crystal  space group  case  method  remark  result
AlGaScN3  P3m1, no. 156  -  r2SCAN  -  average electron effective mass 0.26 m_e
Ni3PtSi4  Pm, no. 6  -  r2SCAN+rVV10  doubtful: it includes the strain energy of another functional's geometry  E_form -0.53 eV/atom
InSbSe3  -  sheet  PBE  doubtful  valence band maximum below the vacuum level 5.07 eV
gallium antimonide  P4/mmm, no. 123  fixed AlSb cell  LDA  -  softest optical mode frequency at q = 0 (negative if unstable) 74.66 cm^-1
CoSbO4  I-4m2  +1.6% biaxial strain in the (100) plane, other dimensions held  LDA  -  computed VBM–CBM gap 0.00 eV
ordered W0.5Mo0.5Te2  -  atomically thin sheet, under an in-plane biaxial strain of +2%  r2SCAN  -  average electron effective mass 0.35 m_e
Ga5N2P3  Imm2, no. 44  under 3 GPa pressure  PBEsol  doubtful: the gap is so narrow that the bands may be crossed or inverted  computed lowest direct band-gap energy E_dir 0.051 eV
ordered Sn0.25Ge0.75  P63mc, no. 186  (0001) plane strained biaxially by +0.5%  PBEsol  -  atomic volume 25.9 Å³ per atom